{"compound": "amorphous-phase Ga2O3", "system": "Ga atom (bonded to 4 O; 2.67 Å from the defect) at an O vacancy (charge 0; the missing O was bonded to 2 Ga; nearest metals Ga at 1.4 Å, Ga at 1.6 Å, Ga at 2.7 Å, Ga at 3.6 Å and Ga at 3.6 Å)", "method": "r2SCAN meta-GGA", "remark": "not checked against measurements; a learned potential made the glass; with the core hole its sign may differ", "initial-state Ga 1s binding-energy shift (relative to its element's mean in the defect-free film) [eV]": 0.31, "initial-state Ga 1s binding-energy shift (relative to the same atom without the defect) [eV]": 0.17}
{"compound": "amorphous In-Ga mixed oxide with a molar In-to-Ga ratio of 1:5", "system": "Ga atom (bonded to 5 O; 3.65 Å from the defect) at an O vacancy with two H 3.9 and 4.1 Å away (charge 0; as two H on metals; the missing O was bonded to 3 Ga; the metals nearest to the vacant site are Ga at 2.1 Å, Ga at 2.1 Å, Ga at 2.8 Å, Ga at 2.9 Å and Ga at 2.9 Å)", "method": "r2SCAN meta-GGA", "remark": "not checked against measurements; a learned potential made the glass; includes a lasting rearrangement of the glass; with the core hole its sign may differ", "initial-state Ga 1s binding-energy shift (relative to its element's mean in the defect-free film) [eV]": -0.27, "initial-state Ga 1s binding-energy shift (relative to the same atom without the defect) [eV]": -0.09}
{"compound": "amorphous Ga-Zn mixed oxide with a molar Ga-to-Zn ratio of 1:1", "system": "Ga atom (bonded to 4 O; 3.09 Å from the defect) at an O vacancy (charge +2; the missing O was bonded to 2 Ga and 1 Zn; nearest metals Zn at 2.1 Å, Ga at 2.1 Å, Ga at 2.5 Å, Ga at 3.1 Å and Ga at 3.7 Å)", "method": "r2SCAN meta-GGA", "remark": "not checked against measurements; a learned potential made the glass; includes a lasting rearrangement of the glass; without the cell's charged background, about 0.2 eV higher per unit of positive charge; with the core hole its sign may differ", "initial-state Ga 1s binding-energy shift (relative to its element's mean in the defect-free film) [eV]": 0.24, "initial-state Ga 1s binding-energy shift (relative to the same atom without the defect) [eV]": -0.18}
{"compound": "amorphous Ga-Zn mixed oxide with a molar Ga-to-Zn ratio of 5:1", "system": "Ga atom (bonded to 4 O; 3.66 Å from the defect) at an O vacancy holding one H (charge +1; as H on metal; the missing O was bonded to 3 Ga; nearest metals Ga at 1.8 Å, Ga at 2.1 Å, Ga at 2.9 Å, Ga at 3.1 Å and Ga at 3.7 Å)", "method": "r2SCAN meta-GGA", "remark": "not checked against measurements; a learned potential made the glass; includes a lasting rearrangement of the glass; without the cell's charged background, about 0.2 eV higher per unit of positive charge; with the core hole its sign may differ", "initial-state Ga 1s binding-energy shift (relative to its element's mean in the defect-free film) [eV]": -0.12, "initial-state Ga 1s binding-energy shift (relative to the same atom without the defect) [eV]": -0.15}
{"compound": "amorphous Ga-Zn mixed oxide with a molar Ga-to-Zn ratio of 2:1", "system": "Ga atom (bonded to 4 O; 3.31 Å from the defect) at an O vacancy holding one H (charge +1; as H on metal; the missing O was bonded to 2 Ga and 2 Zn; nearest metals Ga at 1.7 Å, Ga at 2.2 Å, Zn at 2.5 Å, Zn at 2.5 Å and Zn at 2.9 Å)", "method": "r2SCAN meta-GGA", "remark": "not checked against measurements; a learned potential made the glass; without the cell's charged background, about 0.2 eV higher per unit of positive charge; with the core hole its sign may differ", "initial-state Ga 1s binding-energy shift (relative to its element's mean in the defect-free film) [eV]": -0.09, "initial-state Ga 1s binding-energy shift (relative to the same atom without the defect) [eV]": 0.29}
{"compound": "amorphous In-Ga mixed oxide with a molar In-to-Ga ratio of 1:2", "system": "Ga atom (bonded to 5 O; to 4 O without the defect; 3.46 Å from the defect) at interstitial H (charge +1; as a hydroxyl; nearest metals Ga at 2.3 Å, Ga at 2.7 Å, In at 2.7 Å, Ga at 2.8 Å and Ga at 2.9 Å)", "method": "r2SCAN meta-GGA", "remark": "not checked against measurements; a learned potential made the glass; includes a lasting rearrangement of the glass; without the cell's charged background, about 0.2 eV higher per unit of positive charge; with the core hole its sign may differ", "initial-state Ga 1s binding-energy shift (relative to its element's mean in the defect-free film) [eV]": -0.12, "initial-state Ga 1s binding-energy shift (relative to the same atom without the defect) [eV]": -0.16}
{"compound": "amorphous In-Ga-Zn oxide (In:Ga:Zn = 3:2:1)", "system": "Ga atom (bonded to 5 O; to 6 O without the defect; 3.80 Å from the defect) at an O vacancy (charge +2; the missing O was bonded to 1 In, 2 Ga and 1 Zn; nearest metals Zn at 2.4 Å, Ga at 2.5 Å, In at 2.8 Å, Ga at 2.9 Å and Ga at 3.5 Å)", "method": "r2SCAN meta-GGA", "remark": "not checked against measurements; a learned potential made the glass; without the cell's charged background, about 0.2 eV higher per unit of positive charge; with the core hole its sign may differ", "initial-state Ga 1s binding-energy shift (relative to its element's mean in the defect-free film) [eV]": 0.07, "initial-state Ga 1s binding-energy shift (relative to the same atom without the defect) [eV]": 0.20}
{"compound": "non-crystalline In–Ga–Zn oxide with [In]:[Ga]:[Zn] = 1:4:1", "system": "Ga atom (bonded to 4 O; 3.87 Å from the defect) at an O vacancy holding two H (charge +2; as one H on metal and a hydroxyl; the missing O was bonded to 2 Ga and 1 Zn; nearest metals Ga at 1.9 Å, Ga at 2.2 Å, Zn at 2.6 Å, Ga at 3.0 Å and Ga at 3.6 Å)", "method": "r2SCAN meta-GGA", "remark": "not checked against measurements; a learned potential made the glass; without the cell's charged background, about 0.2 eV higher per unit of positive charge; with the core hole its sign may differ", "initial-state Ga 1s binding-energy shift (relative to its element's mean in the defect-free film) [eV]": 0.14, "initial-state Ga 1s binding-energy shift (relative to the same atom without the defect) [eV]": 0.00}